Computed values

EAM (force field) gives Pt7Co6Fe [C2/m, monoclinic] (under biaxial strain of +2% in the (001) plane) an E(ε) − E(0) of 8.364 meV atom⁻¹ and a mean in-plane normal stress in the tension-positive convention of 5.100 GPa.
rVV10 predicts that C13H12N2O2 [P-1, triclinic] (+2.4% (001) biaxial strain, out-of-plane dimension fixed) has an E(ε) − E(0) of 0.726 meV atom⁻¹ and a mean in-plane normal stress in the tension-positive convention of 0.481 GPa.
DFT (PBEsol) gives MnCuSrGe2 [I-4m2, tetragonal] ([001] axis strained uniaxially by +1%) an E(ε) − E(0) of 0.389 meV atom⁻¹ and an applied uniaxial stress (σ > 0 for tension) of 0.822 GPa.
r2SCAN meta-GGA predicts that Fe3Ge [Pm-3m, cubic] (+3% (001) biaxial strain, out-of-plane dimension fixed) (remark: doubtful) has an E(ε) − E(0) of 23.14 meV atom⁻¹.